tetragonal CoCuO4 (space group I41md) (under 8 GPa) was studied in MS0 (remark: doubtful: the run may have ended in a false, metastable or unconverged electronic or spin state), where its max. atomic spin moment ms equals 0.660 Bohr magnetons.